InSbO4 [I41md] / r²SCAN / bulk modulus: 187 GPa
TiTa2C [P4/nmm] / PBEsol / bulk modulus: 215 GPa
Sn3PtO8 [P2/m] / r²SCAN / bulk modulus: 217 GPa
D022 Al3Ta / r²SCAN / bulk modulus: 143 GPa
ZnCdOS [Pca21] / r²SCAN / bulk modulus: 89 GPa
VTaTiB6 [P-6m2] / r²SCAN / bulk modulus: 271 GPa
K3W4O12 [Im-3m] / r²SCAN / bulk modulus: 234 GPa
PbAu3Ca4 [P4/mmm] / PBEsol / bulk modulus: 52 GPa
Ta4CN3 [P-6m2] / r²SCAN / bulk modulus: 343 GPa
GeSi4C5 [Cmc21] / r2SCAN+rVV10 / bulk modulus: 223 GPa
MgTa4N3 [P63/mmc] / r²SCAN / bulk modulus: 257 GPa
InZn2SbO6 [R3] / r²SCAN / bulk modulus: 184 GPa
WTaC2 [P-6m2] / r²SCAN / bulk modulus: 348 GPa
Sc6ON2 [P-3m1] / r²SCAN / bulk modulus: 102 GPa
TaZrN2 [P63/mmc] / r²SCAN / bulk modulus: 306 GPa
CoLaSi [P4/nmm] / r²SCAN / bulk modulus: 50 GPa
PdMgP [F-43m] / r²SCAN / bulk modulus: 102 GPa
Ni2CoThY3CsC9 [Pmn21] / r²SCAN / bulk modulus: 94 GPa
Zr3P [Pnma] / r²SCAN / bulk modulus: 125 GPa
V3CAs [Cmcm] / r²SCAN / bulk modulus: 201 GPa
BeNi8Mn7 [Pm-3m] / r²SCAN / bulk modulus: 157 GPa
Mg2GeO4 [Fd-3m] / r²SCAN / bulk modulus: 177 GPa [experimental value: bulk modulus 179 GPa (spinel, single crystal, 298 K, adiabatic)]
Hf2Pa3ThSi2N4 [I-4m2] / r²SCAN / bulk modulus: 195 GPa
Zn2SiO4 [Fd-3m] / r²SCAN / bulk modulus: 211 GPa
GaZn2CuO4 [Pmn21] / PBEsol / bulk modulus: 125 GPa
Hf3Zr3Os2 [P4/mmm] / r²SCAN / bulk modulus: 135 GPa
Ir2Os2MgY3 [P4/mmm] / r²SCAN / bulk modulus: 135 GPa
HfOS [P213] / r2SCAN+rVV10 / bulk modulus: 156 GPa
InSeS [P21/c] / r2SCAN+rVV10 / bulk modulus: 36 GPa
MnZnO2 [Pmc21] / r²SCAN / bulk modulus: 131 GPa
Be3PtHf2 [P63/mmc] / PBEsol / bulk modulus: 157 GPa
ThCr2Si2-type Ir2YSi2 / r²SCAN / bulk modulus: 188 GPa